| compound | space group | functional | result |
|---|---|---|---|
| (114)-oriented PbZn₈Ge₃Si₄P₁₆ surface | I4̄, #82 | r2SCAN | γ_surf 0.93 J m-2 |
| Ni₄Mg₈Ca | I4/mmm, #139 | r2SCAN | formation energy -0.08 eV atom⁻¹ |
| InBi₃S₆ | R3m, #160 | r2SCAN+rVV10 | formation energy -0.50 eV atom⁻¹ |
| Hf2B3 | Cmcm | r2SCAN | V/N 11.1 Å3/atom |